Computed values

[r²SCAN] amorphous In-Ga oxide (In:Ga = 1:2), O atom (bonded to 2 In and 1 Ga; 3.72 Å from the defect) at an O vacancy (charge 0; the missing O was bonded to 1 In and 2 Ga; nearest metals In at 1.7 Å, Ga at 1.8 Å, Ga at 2.8 Å, Ga at 3.1 Å and In at 3.3 Å) (remark: such values missed their lab check; a learned potential made the glass; includes a lasting rearrangement of the glass): C_Q (e²qQ/h) of ¹⁷O = 5.86 MHz, quadrupolar asymmetry = 0.28
[r2SCAN+rVV10//rev-vdW-DF2] AlI3 on Al3Ta(110) with Al termination and an I precoverage of 5.7 per nm², 1.4 nm² surface supercell (remark: the same calculation in rev-vdW-DF2 missed its lab check on clean surfaces; the layer rearranges into a higher form than its reference, and a lower one may exist; an adsorbed state may be short-lived): ΔE_ads (negative for stable adsorption) = -0.10 eV, change in adsorbate binding energy from the clean surface (positive = weakened, negative = strengthened) = 2.65 eV
[rev-vdW-DF2] hydroxylated (-111) surface of monoclinic HfO2 with 2.3 terminal OH/nm² and 2.3 bridging OH/nm², band of the bend of OH bonded to Hf (one mode per cell) at the reacting site before the step O-H* + Ru(EtCp)(dmpd) → O-Ru(EtCp)* + Hdmpd (dmpd = 2,4-dimethylpentadienyl), 1.3 nm² supercell (remark: not checked against measurements): IR band intensity per simulation cell (electric field along the surface normal) = 24 km/mol
[binary-encounter-Bethe (BEB) theory on G0W0 levels//ωB97X-D3(BJ)] gaseous CuClBr, name: bromochlorocopper (remark: not checked against measurements): electron-impact total ionization cross section (TICS) at 100 eV = 9.98 Å², electron-impact total ionization cross section (TICS) at 200 eV = 8.37 Å², electron-impact total ionization cross section (TICS) at 500 eV = 5.30 Å², electron-impact total ionization cross section (TICS) at 1000 eV = 3.35 Å²
[HISS] oxygen vacancy (V_O) in amorphous gallium tin zinc oxide with Ga:Sn:Zn = 1:2:4, EF = E_CBM, μ = ½E(O2) (remark: a learned potential made the glass; not checked against measurements): standard deviation of the defect formation energy across sites (q = +2) = 0.92 eV
[PBEsol on HSE06 geometries] wurtzite aluminium nitride (space group P6_3mc), iron-on-aluminum substitution (Fe_{Al}), charge -1, spin 2, about Cs symmetry, nucleus: Al with 4 N at 1.84 to 1.91 Å, 3.09 Å from the atom with the most spin (remark: not a gapped ground state in this method): quadrupole coupling constant CQ(²⁷Al) = -4.16 MHz, ∫(ρ↑ − ρ↓) dV over the atom's Voronoi cell = 0.007 electrons
[PBEsol ΔSCF on r2SCAN geometries] metal-insulator-metal stack (monoclinic HfO2(001), TaC(001) electrodes), O atom (bonded to 3 Hf at 2.11 to 2.25 Å and 1 Ta at 2.23 Å; 3.8 Å from the defect's centre; 2.2 Å into the monoclinic HfO2(001) from the electrode's outer plane) at an O vacancy (2.1 Å into the monoclinic HfO2(001) from the electrode's outer plane) in a stack (remark: atoms' shifts narrowly missed their lab check; one small model of the interface; the stack has a lower, rebuilt form; atoms move off their sites; the shift's zero is unsure by a few tenths of an eV): O 1s XPS chemical shift relative to the average binding energy 3–5.5 Å from the metal electrode in defect-free monoclinic HfO2(001) = -0.21 eV, initial-state O 1s binding-energy shift with respect to the mean peak position 3–5.5 Å from the metal in monoclinic HfO2(001) without the defect = 0.26 eV, screening part of the O 1s XPS chemical shift, measured from the mean line position 3–5.5 Å away from the metal in (001)-oriented monoclinic HfO2 with the defect absent = -0.47 eV
[r2SCAN+rVV10//rev-vdW-DF2] atomic Ir adsorbed on Si-terminated IrSi(011) (axes b < a < c) precovered with 15.3 Si per nm², 1.57 nm² cell (remark: the same calculation in rev-vdW-DF2 missed its lab check on clean surfaces; the surface itself rearranges; an adsorbed state may be short-lived; the layer is metastable): formation energy with respect to Ir(s) = -1.19 eV, change in adsorbate binding energy from the clean surface (positive = weakened, negative = strengthened) = -2.52 eV
[r2SCAN with semicore states] gallium zinc oxide (amorphous, 1 Ga per 1 Zn), Ga atom (bonded to 5 O at 1.87 to 2.32 Å), quenched sample no. 5, free of defects (remark: such values missed their lab check; a learned potential made the glass): ⁷¹Ga QCC (C_Q) = 13.5 MHz
[r2SCAN+rVV10] clean (110) surface of molybdenum, band of the umbrella of CH3 bonded to N (one mode per cell) at the reacting site after the step NMe2* → MeN=CH2* + H* (earlier: NMe2 is adsorbed alone), 1.1 nm² supercell (remark: not checked against measurements; the product may have lower forms): IR band intensity per simulation cell (electric field along the surface normal) = 0.1 km/mol
[r2SCAN+rVV10] one Y atom on free-standing monolayer 1H-MoS2 with Nb in place of one Mo, at the transition state for passing through: d_min(Y–Nb) = 2.81 Å, energy penalty for distorting the sheet = 8.25 eV
[rev-vdW-DF2] Q³ α-cristobalite SiO2(101) surface (4.9 SiOH nm⁻²), band of the rock of CH2 bonded to two C (mixed with the Si-O stretch of OH bonded to Ir and Si; bend of CH bonded to two C and Ir; the 2nd highest in wavenumber of 5 such; one mode per cell) at the reacting site after the step O-H* + Ir(EtCp)(cod) → O-Ir(cod)* + EtCpH (cod = 1,5-cyclooctadiene), 1.6 nm² supercell (remark: such values missed their lab check in r2SCAN+rVV10; the product may have lower forms): wave number (harmonic) = 826 cm^-1
[r2SCAN + Kubo-Greenwood on PBEsol geometries] RuAl (ruthenium monoaluminide) (space group Pm-3m), randomly distributed substitutional Rh on Ru sites, 6.1 defects per 100 lattice sites, i.e. 12% of the Ru sublattice, static lattice, directionally averaged: ρ0 = 4.2 μΩ-cm, residual electrical resistivity normalized by defect concentration = 0.68 μΩ cm per % of sites
[ωB97X-D3(BJ)] pre-reaction complex of the gas-phase protolysis NbCl2F3 + HCl → NbCl3F2 + HF, calculated as a singlet: r(H–F) for the bond made in the reaction = 2.51 Å, Mayer bond order of the H–F bond formed in the reaction = 0.00
[r²SCAN] Ce-alloyed polar Pca2₁ ZrO2 with Ce on 12.5% of cation sites, biaxially strained (+2%) (001) film, single Zr28Ce4O64 SQS, coherent polarization reversal, O-crossing path through Pbcm (cation planes traversed) (remark: the same calculation in r2SCAN+rVV10 missed its lab check; real films switch at far lower fields): ideal coercive field from the steepest point of the switching energy profile, forward = 13.7 MV/cm, intrinsic coercive field from max. dE/dP along the path, backward switching = 13.7 MV/cm
[HSE] rutile germanium oxide (space group P4_2/mnm), nickel-on-germanium substitution (Ni_{Ge}), charge -2, spin 1, about D2h symmetry, nucleus: O with 3 Ge at 1.86 to 1.90 Å, 4.38 Å from the atom with the most spin, mean of 2 alike: net p-electron spin within the atom's projector augmented-wave sphere = 0.002 electrons
[HSE] 4H-carborundum, oxygen–silicon defect pair (O_{i}–Si_{C}), C_h site, net magnetic moment 0 μB at q = +2 and 1 μB at q = +1, not the lowest-energy form but a metastable one at q = +1 (remark: one charge is never the lowest (negative U); such values missed their lab check): Franck–Condon energy EFC in final charge state +2, from the ground-state geometry of initial charge state +1 = 1.30 eV, Huang–Rhys factor on the q = +2 potential energy surface, starting from the q = +1 structure = 31, 1D effective phonon energy ħΩ, charge +2, +2/+1 CCD = 40 meV, Franck–Condon energy EFC in final charge state +1, from the ground-state geometry of initial charge state +2 = 0.81 eV, Huang–Rhys factor on the q = +1 potential energy surface, starting from the q = +2 structure = 24, 1D effective phonon energy ħΩ, charge +1, +2/+1 CCD = 31 meV
[LAK ΔSCF on r2SCAN geometries] TaN(001)/a-Al2O3/TaN(001) stack, O atom (bonded to 2 Al at 1.70 to 1.74 Å with an angle of 126°; 4.0 Å into the amorphous Al2O3 from the electrode's outer plane) in a stack (remark: atoms' shifts narrowly missed their lab check; one small model of the interface; the stack has a lower, rebuilt form; the oxide's binding energies are probably too high): O 1s core-electron binding energy (CEBE) from the Fermi level, with one-line calibration to experiment = 531.98 eV
[PBEsol on HSE06 geometries] amorphous InGaZnO4 with an amorphous Al2O3 overlayer, O vacancy with added 2 Cl (charge +2; 1.2 Å into the amorphous InGaZnO4 from the interface; nearest its centre are Cl at 1.0 Å, Cl at 2.0 Å and O at 2.0 Å) in a stack (remark: atoms' shifts narrowly missed their lab check; one small model of the interface; includes a wider rearrangement of the stack): mean defect-induced chemical shift of the oxygen 1s binding energy (initial state, 2 atoms at 3.8 Å from the defect centre) = 0.19 eV, defect-induced initial-state Al 2p core-level shift for one atom 4.0 Å from the defect center = 0.03 eV, defect-induced initial-state O 1s core-level shift for one atom 4.1 Å from the defect center = 0.11 eV, defect-induced initial-state In 3d core-level shift for one atom 4.2 Å from the defect center = 0.46 eV, defect-induced initial-state Zn 2p core-level shift for one atom 4.9 Å from the defect center = 0.21 eV, defect-induced initial-state O 1s core-level shift for one atom 4.9 Å from the defect center = 0.02 eV
[PBEsol + harmonic transition-state theory on rescaled r2SCAN geometries and vibrations] ZrN (zirconium mononitride) (space group Fm-3m), boron interstitial migration, at the energy minimum B displaces one N atom and sits on its lattice site (remark: not checked against measurements; most of the impurity would be trapped at vacancies, so a measured diffusivity would be lower): log₁₀ D (D in m²/s) at 100 °C = -38.7, log₁₀ D (D in m²/s) at 400 °C = -24.2, log₁₀ D (D in m²/s) at 800 °C = -17.6, apparent activation energy of the diffusion coefficient at 400 °C = 2.39 eV, log₁₀[D₀/(m² s⁻¹)] at 400 °C = -6.3
[HSE06 on r2SCAN geometries] Pmc21 MgZnO2 doped with 1.3×10^21 cm^-3 Sb on Mg sites (6.25% substitution), ordered alloy, periodic neutral dopants, undoped r2SCAN lattice, site symmetry m, no SOC (remark: not checked against measurements; another form is close in energy, and other methods may prefer it): change in energy on doping of the lowest level arising from the conduction band edge splitting = -3.005 eV, spectral weight carried by the lowest level arising from the conduction-band-edge splitting = 14 %, conduction band edge shift ΔEc on doping (second-lowest split level) = 0.160 eV, unfolding weight of the second CBM sublevel in order of increasing energy = 82 %
[HSE06 on r2SCAN geometries] amorphous mixed oxide of indium, gallium and zinc in the atomic proportions 1:2:1, Ga atom (bonded to 5 O; 3.81 Å from the defect) at interstitial H (charge -1; as a hydroxyl; nearest metals Ga at 2.5 Å, In at 2.7 Å, In at 3.0 Å, Ga at 3.1 Å and Zn at 3.1 Å) (remark: such values missed their lab check; a learned potential made the glass; it may ionize in a larger cell; metals trap two of the electrons, and in HSE06 such forms are almost never as stable as charge +1): ⁷¹Ga QCC (C_Q) = 14.7 MHz
[HSE06 on r2SCAN geometries] Co_i in amorphous TiSi2O6, charge q = +2, EF − E_VBM = Eg/2, mean of the per-cell minimum-energy sites (remark: not checked against measurements; a learned potential made the glass; the glass settled further in some cells): solution energy relative to a free Co atom = -4.34 eV
[r2SCAN+rVV10] unsupported 6-cation-layer (100) slab cleaved from ferroelectric o-ZrO2 (Pca21), clean 1×2 slab, polar direction c, 1 V_O and 1 substitutional Ba on Zr sites per 51 Å² cell, dopants in cation layer 2 (surface = 1) (remark: not checked against measurements; includes a lasting rearrangement of the host): average change in bond vectors upon doping, cation layer 1 counted from the surface near the dopants = 0.65 Å, average change in bond vectors upon doping, cation layer 2 counted from the surface near the dopants = 0.61 Å, average change in bond vectors upon doping, cation layer 3 counted from the surface near the dopants = 0.17 Å, average change in bond vectors upon doping, cation layer 4 counted from the surface near the dopants = 0.04 Å, average change in bond vectors upon doping, cation layer 5 counted from the surface near the dopants = 0.02 Å, average change in bond vectors upon doping, cation layer 6 counted from the surface near the dopants = 0.01 Å
[PBEsol ΔSCF on r2SCAN+rVV10 geometries] bare anatase TiO2(101), N atom (bonded to 2 N, and to Ti of the surface) of intact adsorbed benzotriazole, coverage 0.86 per nm² (remark: its lab check passed, but had no case like this): BE(N 1s) relative to E_vac of the surface prior to adsorption (single-line experimental calibration) = 406.21 eV
[RPBE//rev-vdW-DF2] SiCl4* → SiCl3* + Cl* on Si-terminated Mo3Si(110) with 8.9 Si/nm² preadsorbed, 1.35 nm² surface supercell (remark: the reactant is unbound in this method, so this means little): reaction barrier measured from the adsorbed reactant = 1.44 eV
[GGA-PBEsol] Cu (copper) (space group Fm-3m), randomly distributed substitutional Pt on Cu sites, defect-to-lattice-site ratio 2.9:100: electronic density of states at the Fermi energy, N(EF) = 0.30 states/(eV atom)
[harmonic transition-state theory on r2SCAN+rVV10//rev-vdW-DF2] Si2Cl6* → 2 SiCl3* on Si-terminated NbSi2(10-12) with 5.2 nm⁻² of preadsorbed Br, 1.53 nm² surface supercell (remark: the same calculation in rev-vdW-DF2 missed its lab check on clean surfaces' barriers; the surface itself rearranges; the barrier may be too low, as DFT didn't follow the whole path; may be too fast, as any rise to the separated fragments isn't counted): decadic logarithm of the forward rate coefficient in s⁻¹ at 200 °C = -4.3, decadic logarithm of the forward rate coefficient in s⁻¹ at 300 °C = -1.4, decadic logarithm of the forward rate coefficient in s⁻¹ at 400 °C = 0.7
[HSE] HfZrO4 (space group Pc), Fe on Hf's site, net spin 5 μB at charge -1 and 4 μB at charge -2 (remark: such values missed their lab check): Franck–Condon energy EFC in final charge state -1, from the ground-state geometry of initial charge state -2 = 0.98 eV, Huang–Rhys factor on the q = -1 potential energy surface, starting from the q = -2 structure = 18, 1D effective phonon energy ħΩ, charge -1, -1/-2 CCD = 49 meV, Franck–Condon energy EFC in final charge state -2, from the ground-state geometry of initial charge state -1 = 0.98 eV, Huang–Rhys factor on the q = -2 potential energy surface, starting from the q = -1 structure = 19, 1D effective phonon energy ħΩ, charge -2, -1/-2 CCD = 45 meV
[PBEsol on HSE06 geometries] wurtzite gallium(III) nitride, silver-on-gallium substitution (Ag_{Ga}), charge 0, spin 1, about Cs symmetry, nucleus: Ag with 4 N at 2.13 to 2.18 Å, part of the defect, 2.18 Å from the atom with the most spin (remark: transition-metal guests' couplings missed their lab check; the orbital term is left out, and may be large): silver-107 anisotropic hyperfine interaction parameter b (with A∥ = a + 2b) = -5.68 MHz
[ωB97M-V//ωB97X-D3(BJ)] metathesis reaction Ti(CH3)Cl3 + Al(C2H5)3 → Ti(C2H5)(CH3)Cl2 + Al(C2H5)2Cl in the gas phase (remark: not checked against measurements): ΔHr(T = 298 K) = -12.7 kJ/mol, Gibbs free energy of reaction at 100 °C and 1 bar = -19.3 kJ/mol, Gibbs free energy of reaction at 200 °C and 1 bar = -21.0 kJ/mol, Gibbs free energy of reaction at 300 °C and 1 bar = -22.8 kJ/mol, Gibbs free energy of reaction at 400 °C and 1 bar = -24.5 kJ/mol
[r²SCAN] cubic BAs (space group F-43m), C on As's site next to C on As's site, charge 0 (remark: such values missed their lab check, which had only other elements; one k-point can split like atoms by about 0.3 eV): B 1s binding energy shift relative to defect-free bulk in the initial-state approximation (single atom 5.0 Å from the defect centre) = -0.22 eV